DFT results

We ran PET-OMAD-S (machine-learned potential) on a CaRhBi(010) slab in Pnma, No. 62 (9.3 Å film) and found that its surface energy is 0.72 J/m^2.
When an Y₂CoZn(110) slab in P4/mmm, No. 123 (4.8 Å film) is calculated with BLYP (remark: doubtful: it includes the strain energy of another functional's geometry), the surface energy is 0.91 J/m^2.
We ran MACE-MPA-0 (machine-learned potential) on a V₂S₃(11-20) slab in R-3c, No. 167 (8.4 Å film) and found that its surface energy is 0.73 J/m^2.
When a CrFe₃Sb₄(10-10) slab in P-3m1, No. 164 (10.2 Å film) is calculated with TM (remark: doubtful: it includes the strain energy of another functional's geometry), the surface energy is 1.43 J/m^2.